Computed values

| Crystal | Functional | Remark | Result |
|---|---|---|---|
| pseudomorphic Cu on Au(110) | GGA-PBEsol | the same calculation in r2SCAN+rVV10 missed its lab check on wetting; two layers have merged into one denser, buckled layer; a form with a torn or sheared substrate is lower | energy per atom to add monolayer 2 from the unstrained bulk metal 0.48 eV |
| Fe grown pseudomorphically on Ru(0001) | GGA-PBEsol | the same calculation in r2SCAN+rVV10 missed its lab check on wetting; a layer relaxed to another structure in this method | energy per atom to add monolayer 2 from the unstrained bulk metal 0.08 eV; energy per atom to add monolayer 3 from the unstrained bulk metal 0.27 eV |
| Os grown pseudomorphically on Pt(100) | r2SCAN+rVV10 | this method missed its lab check on wetting; the program warned about an electronic state | energy per atom to add monolayer 2 from the unstrained bulk metal -0.25 eV; energy per atom to add monolayer 3 from the unstrained bulk metal 0.47 eV |
| coherent Nb/TaC(100) film-substrate system, with Nb strained to the bare substrate | r2SCAN+rVV10 | this method missed its lab check on wetting; a stack has a lower form in a 2×2 cell | energy per atom to add monolayer 2 from the unstrained bulk metal 0.19 eV; energy per atom to add monolayer 3 from the unstrained bulk metal -0.25 eV |